First-principles data

compound  theory  remark  electronic energy of reaction [eV]  ΔG_rxn (200 °C, each gas at 1 bar) [eV]  ΔG_rxn (300 °C, each gas at 1 bar) [eV]  ΔG_rxn (400 °C, each gas at 1 bar) [eV]
reaction 5 MoBr4(g) + 29/3 SiH3CH3(g) → Mo5Si3(s) + 20/3 SiBr3CH3(g) + 13 H2(g) + 3 CH4(g)  r²SCAN+rVV10//rev-vdW-DF2  this method missed its lab check, putting depositions too far uphill  -15.88  -18.76  -19.31  -19.88
the reaction MoCp(CO)2(NO)(g) + 21/4 O2(g) → Mo(s) + 4 CO2(g) + 3 CO(g) + 1/2 N2(g) + 5/2 H2O(g)  rev-vdW-DF2  this method missed its lab check, putting depositions too far uphill  -20.21  -22.75  -23.27  -23.79
reaction ZrI4(g) + 4/3 Si3H8(g) → ZrSi2(s) + 2 SiI2(g) + 16/3 H2(g)  optB88-vdW//rev-vdW-DF2  this method missed its lab check, putting depositions too far uphill  2.70  -0.22  -0.76  -1.31
reaction 5 Ti(N(CH3)2)2Cl2(g) + 22 SiHCl3(g) → Ti5Si3(s) + 19 SiCl4(g) + 10 CH3NCH2(g) + 16 H2(g)  r²SCAN+rVV10//rev-vdW-DF2  this method missed its lab check, putting depositions too far uphill  18.81  7.59  5.72  3.82